r2SCAN+rVV10 run on BaSnO3(100) with a PdTe2(0001) overlayer finished: smallest cross-interface atomic separation = 2.91 angstrom, interfacial dipole = -0.213 eV
r2SCAN+rVV10 run on P63/mmc Pt2B(0001) on Fd-3m C(111) finished: smallest cross-interface atomic separation = 2.14 angstrom
r2SCAN+rVV10 run on YTaO4(11-1) with an In(110) overlayer finished: smallest cross-interface atomic separation = 2.46 angstrom, interfacial dipole = 0.532 eV
r2SCAN+rVV10 run on SiO2(001) (P41212) with a CaO(100) overlayer finished: smallest cross-interface atomic separation = 1.69 angstrom, interfacial dipole = -3.95 eV
r2SCAN+rVV10 run on hexagonal GaN(11-20) with a CuSe2(010) overlayer finished: smallest cross-interface atomic separation = 1.90 angstrom, interfacial dipole = 0.0236 eV
r2SCAN+rVV10 run on IrSb3(110) with an Ag(110) overlayer finished: smallest cross-interface atomic separation = 2.63 angstrom
r2SCAN+rVV10 run on P63/m Nb3Se4(10-10) on P-31m CaSb2O6(10-11) finished: smallest cross-interface atomic separation = 1.80 angstrom, interfacial dipole = -1.63 eV
r2SCAN+rVV10 run on AlGaN2(100) [wurtzite (11-20)] with a NiGe(001) overlayer finished: smallest cross-interface atomic separation = 1.94 angstrom, interfacial dipole = -0.0632 eV
r2SCAN+rVV10 run on SiC2N4(100) with a BaSe(100) overlayer finished: smallest cross-interface atomic separation = 2.31 angstrom, interfacial dipole = -3.01 eV
r2SCAN+rVV10 run on CaTiO3(001) with a Co2FeAl(110) overlayer finished: smallest cross-interface atomic separation = 1.91 angstrom, interfacial dipole = 1.14 eV
r2SCAN+rVV10 run on Fm-3m Al(100) on 4H SiC(10-10) finished: smallest cross-interface atomic separation = 1.96 angstrom, interfacial dipole = -0.367 eV
r2SCAN+rVV10 run on SrTiO3(100) with a hexagonal NbN(10-10) overlayer finished: smallest cross-interface atomic separation = 1.88 angstrom, interfacial dipole = 1.28 eV
r2SCAN+rVV10 run on PbO(100) with a Pd(111) overlayer finished: smallest cross-interface atomic separation = 2.68 angstrom, interfacial dipole = 1.71 eV
r2SCAN+rVV10 run on SrTiO3(100) with a Rh(100) overlayer finished: smallest cross-interface atomic separation = 2.06 angstrom, interfacial dipole = 0.762 eV
r2SCAN+rVV10 run on CdF2(110) with a Nb3Pt(110) overlayer, fit 2 finished: smallest cross-interface atomic separation = 2.15 angstrom, interfacial dipole = 0.324 eV
r2SCAN+rVV10 run on ZnSe(110) with a NbGe2(10-10) overlayer finished: smallest cross-interface atomic separation = 2.50 angstrom, interfacial dipole = -1.03 eV